According to r2SCAN on r2SCAN+rVV10 geometries, an O atom (in C2H6GaO3; bonded to 2 O; accepting an H bond from O) of the adsorbed product of the step O-GaMe2* + O3 → O-GaMe(OOOMe)* (earlier: GaMe3 binds at O-H and loses Me as CH4) on hydroxylated β-Ga$_{2}$O$_{3}$(010) surface with 5.8 terminal and 5.8 bridging OH groups per nm² (θ = 0.73 nm⁻²) (remark: the product may have lower forms) has a Bader atomic charge q(O) in the electronic ground state of -0.10 e.

According to r2SCAN, the Ba$_\text{Hf}$-N$_\text{O}$ complex in monoclinic hafnium oxide (P2$_{1}$/c) (q = +3, 3-fold coordinated O site, host O–Hf bond lengths 2.04–2.14 Å) has a Bader charge on a single O atom at 1.7 Å from the defect centre of -0.74 e, a Bader charge on a single O atom at 1.8 Å from the defect centre of -0.73 e, a Bader charge on a single Hf atom at 2.7 Å from the defect centre of 2.56 e, an O Bader charge averaged over 2 atoms located 2.9 Å from the center of the defect of -1.32 e, a Bader charge on a single O atom at 3.0 Å from the defect centre of -1.28 e and an O Bader charge averaged over 2 atoms located 3.2 Å from the center of the defect of -1.35 e.

At the r2SCAN on r2SCAN+rVV10 geometries level, an O atom (in C4H13HfN2O; bonded to H and Hf, and to Zr of the surface) of the adsorbed product of the step O-Hf(NMe2)3* + H2O → O-Hf(NMe2)2(OH)* + HNMe2 (earlier: Hf(NMe2)4 binds at O-H and loses NMe2 as HNMe2) on hydroxylated monoclinic ZrO2(001), with 7.5 bridging OH per nm² (coverage 0.93 per nm²) (remark: the product may have lower forms) shows a Bader atomic charge q(O) in the electronic ground state of -1.31 e, an O Bader charge (core-hole state, incl. hole charge) of -0.98 e and a Bader electrons gained by the adsorbate upon core-hole creation (overestimates the charge transfer) of 0.19.

According to r2SCAN, the C$_\text{O}$-Zr$_\text{Al}$ complex in alpha-alumina (in the q = +1 charge state) has a Bader charge on a single O atom at 2.1 Å from the defect centre of -1.57 e, a Bader charge on a single Al atom at 2.1 Å from the defect centre of 2.48 e, a Bader charge on a single Al atom at 2.2 Å from the defect centre of 2.47 e, a net Bader charge of one oxygen atom located 2.3 Å from the center of the defect, for the lower-valued of 2 kinds of site there of -1.63 e, a net Bader charge of one oxygen atom located 2.3 Å from the center of the defect, for the higher-valued of 2 kinds of site there of -1.55 e and a Bader charge on a single O atom at 2.4 Å from the defect centre of -1.39 e.

According to r2SCAN, the Al$_\text{La}$-H$_\text{i}$ complex in hexagonal lanthanum oxide (P$\bar{3}$m1) (charge +1, atom: O with 5 La at 2.42 to 2.80 Å, 3.6 Å from the defect) has a ground-state q$_{Bader}$(O) of -1.41 e and a Bader charge difference Δq of O (defective minus pristine crystal) of 0.03 e.

At the r2SCAN on r2SCAN+rVV10 geometries level, an O atom (bonded to H and C, and to Zn of the surface; donating an H bond to O) of intact adsorbed EtOH on pristine wurtzite ZnO(10$\bar{1}$0) (θ = 0.75 nm⁻²) shows a Bader atomic charge q(O) in the electronic ground state of -1.25 e, an O Bader charge (core-hole state, incl. hole charge) of -0.75 e and a Bader electrons gained by the adsorbate upon core-hole creation (overestimates the charge transfer) of 0.23.

At the r2SCAN on r2SCAN+rVV10 geometries level, an O atom (bonded to H and O) of intact adsorbed H2O2 on bare GaAs(110) surface (θ = 0.74 nm⁻²) (remark: at best metastable, as a reacted form is lower) shows a Bader atomic charge q(O) in the electronic ground state of -0.57 e.

According to r2SCAN on r2SCAN+rVV10 geometries, a surface O atom (bonded to Si, and to Sb of the adsorbate; 0.4 Å below the adsorbate-free surface's top heavy atom) beside the adsorbed product of the step O-Sb(NMe2)2* + H → O-Sb(NMe2)(NMeCH2)* + H2 (earlier: Sb(NMe2)3 binds at O-H and loses NMe2 as HNMe2) on silanol-terminated SiO$_{2}$ (α-cristobalite, (101) face) with 4.9 single ≡Si–OH sites per nm² (θ = 0.61 nm⁻²) (remark: the product may have lower forms; less sure, as electrons probably drifted into a level that the hole pulls down) has an O Bader charge (core-hole state, incl. hole charge) of -0.86 e.